Calculations on the Te_I defect (site 1 of 3) in ordered Cs0.2Rb0.8I in Immm (on 1 of 15 sublattice sites) with r2SCAN (remark: doubtful: two programs disagree under PBEsol) yield a max. atomic spin moment m_s of 0.797 Bohr magnetons.

Calculations on Pb2CdTeSe2 in C2 with WC yield a computed band gap of 0.15 eV.

With vdW-DF-cx, we obtain for the Se_Ag defect in AgNCO in P21/m (on 1 of 8 sublattice sites) (remark: doubtful: it includes the strain energy of another functional's geometry) a ΔE_sub of 1.54 eV.

Calculations on the Ca_Mg defect in MgV2O4 in I41/amd (on 1 of 4 sublattice sites) with r²SCAN+D3(BJ) (remark: not the ground state) yield a ΔE_sub of -0.22 eV.

With SevenNet-l3i5 (machine-learned potential), we obtain for FeAuSb4 in P2/m a polycrystalline shear modulus in the Voigt-Reuss-Hill approximation of 19.27 GPa, a VRH-averaged elastic modulus E of 53.43 GPa, a Hill-averaged Poisson ratio of 0.387, a polycrystalline longitudinal sound velocity of 3.460 km/s, a transverse elastic wave velocity in the polycrystal of 1.487 km/s and a Debye characteristic temperature from elastic data of 174.6 K.

Calculations on Zr substituting for Ta (8-fold site) in Ta2NbW4 in Cm (1 in 8) with PET-OMAD-S (machine-learned potential) yield a ΔE_sub of 0.71 eV.

With WC, we obtain for the Ga_Sn defect in NbNi2Sn in Fm-3m (on 1 of 8 sublattice sites) (remark: doubtful) a mean density of states in a window of roughly ±0.4 eV centred on E_F of 0.625 states/eV per atom.

With r2SCAN, we obtain for ScTiTaO6(100) surface in P42nm (t_film = 7.1 Å) an electron affinity (EA) of 4.97 eV.